Calculated properties

When a Zn atom (neighbours O at 1.91, 1.92 and 1.98 Å; H at 1.75 Å; nearest metal Zn at 3.09 Å; 1.75 Å from the defect) at interstitial H (charge 0; as H on metal; nearest metals Zn at 1.7 Å, Zn at 1.8 Å, Ga at 3.1 Å, Zn at 3.4 Å and Ga at 3.6 Å) in low-density a-InGaZnO4 (ρ = 5.53 g/cm³) is calculated with r2SCAN (remark: a learned potential made the glass; the structure isn't a minimum in HSE06; this form is never the stable one in HSE06), the Ns↑ − Ns↓ in the atom's PAW sphere is -0.005 electrons, the p-electron spin moment of the atom within its PAW sphere is 0.020 electrons and the atomic d spin population ρd within the PAW radius is 0.052 electrons.